DFT results

Q: What does PBE give for hexagonal Na$_{2}$S$_{4}$WZr (P$\bar{6}$m2) (under biaxial strain of +1.5% in the (11$\bar{2}$0) plane)?
A: The volume is 19 Å³/atom.